tetragonal YMgGa₃ (space group I4̄m2, #119) by DFT-r2SCAN → interband ε2 (0.5 eV) 64, interband ε2 (0.75 eV) 47, interband ε2 (1 eV) 30, interband ε2 (1.25 eV) 24, interband ε2 (1.5 eV) 26, interband ε2 (2 eV) 26
triclinic MgSi (space group P1̄, #2) by DFT-r2SCAN → interband ε2 (3 eV) 28, interband ε2 (5 eV) 6.9
cubic NbNi₄Zn (space group F4̄3m, #216) by DFT-r2SCAN → interband ε2 (3 eV) 16, interband ε2 (5 eV) 8.6
Ni2Zn11 (space group I-43m) by DFT-r2SCAN → interband ε2 (3 eV) 21, interband ε2 (5 eV) 5.2
orthorhombic Rh₂TaIn (space group Pmmm, #47) by DFT-r2SCAN → interband ε2 (3 eV) 15, interband ε2 (5 eV) 14
tetragonal Sr₄AlSb₄ (space group P4₂/nmc, #137) by r²SCAN+rVV10 → interband ε2 (0.5 eV) 19, interband ε2 (0.75 eV) 6.9, interband ε2 (1 eV) 4.9, interband ε2 (1.25 eV) 1.1, interband ε2 (1.5 eV) 1.7, interband ε2 (2 eV) 4.1
orthorhombic NbPdP (space group Pnma, #62) by DFT-r2SCAN → interband ε2 (3 eV) 15, interband ε2 (5 eV) 9.6
tetragonal SrCdBi₂ (space group I4/mmm, #139) by r²SCAN+rVV10 → interband ε2 (3 eV) 17, interband ε2 (5 eV) 6.3